C-doped InP (F-43m, 6.1×10²⁰ cm⁻³, 3.12% of In sites substituted), periodic array of neutral dopants, at the undoped r2SCAN+rVV10 lattice, site symmetry 3m, no spin-orbit coupling by TASK on r2SCAN geometries (remark: not checked against measurements; another form is close in energy, and other methods may prefer it) → CBM weight on C 7.3 %, exchange splitting of the conduction band minimum (minority minus majority spin) 0.145 eV